DFT results

Calculations on Gd6AcSc7O14 (R-3) with r²SCAN yield a mean atomic volume of 17.9 Å3/atom.

Calculations on ThMo<sub>2</sub> (Fd-3m, No. 227) with PBEsol yield a mean atomic volume of 20.0 Å3/atom.